First-principles data

1. monoclinic Al3C6Ga5 (Pm, No. 6): PET-OMat-S (machine-learned potential) polycrystalline shear modulus in the Voigt-Reuss-Hill approximation 96.55 GPa, Hill Young's modulus E_H 235.8 GPa, highest Gamma-point phonon wavenumber of the calculated cell 712.2 cm^-1, E_mix (ref. Al4C3 and Ga4C3, both R-3m) 11.56 meV/atom, isotropic Poisson ratio (VRH) 0.221, polycrystalline longitudinal sound velocity 7.451 km s⁻¹
2. rhombohedral HfN8Ti4Zr3 (R3m, No. 160): PET-OMAD-S (machine-learned potential) polycrystalline shear modulus in the Voigt-Reuss-Hill approximation 146.7 GPa, Hill Young's modulus E_H 368.0 GPa, elastic modulus C11 434.1 GPa, elastic modulus C12 137.3 GPa, elastic modulus C13 178.2 GPa, elastic modulus C33 388.8 GPa
3. Cd2HgS2Se (Cmc21): SevenNet-l3i5 (machine-learned potential) polycrystalline shear modulus in the Voigt-Reuss-Hill approximation 14.24 GPa, Hill Young's modulus E_H 39.00 GPa, isotropic Poisson ratio (VRH) 0.369, polycrystalline longitudinal sound velocity 3.475 km s⁻¹, transverse sound velocity v_t of the polycrystalline aggregate 1.584 km s⁻¹, θ_D from elastic constants 175.7 K
4. 1T-PtS2: DFT (LDA) (remark: doubtful: it relaxed to a cell whose proportions differ from the given one's by over 8%) polycrystalline shear modulus in the Voigt-Reuss-Hill approximation 62.41 GPa, Hill Young's modulus E_H 150.8 GPa, elastic modulus C11 261.8 GPa, elastic modulus C12 80.56 GPa, elastic modulus C13 47.69 GPa, elastic modulus C33 70.92 GPa